DFT results

monoclinic HfO2 (space group P21/c), C on O's site next to Si on Hf's site, charge -1, spin 1/2, on the O site with 4 Hf at a mean 2.20 Å, about C1 symmetry, nucleus: Hf with 6 O at 2.03 to 2.26 Å and 1 C at 2.38 Å, 2.38 Å from the atom with the most spin / DD-PBE0 on HSE06 geometries (remark: this charge is never the stable one) / integrated spin magnetization in the atom's Voronoi volume: 0.057 electrons
low quartz (silica), P at the Si position next to Sn at the Si position, net spin 1 μB at charge 0 and 0 μB at charge -1, in a metastable form at charge 0 / DD-r2SCAN / trap level Et − Ev (-/0): 6.92 eV / trap depth Ec − Et (-/0): 3.66 eV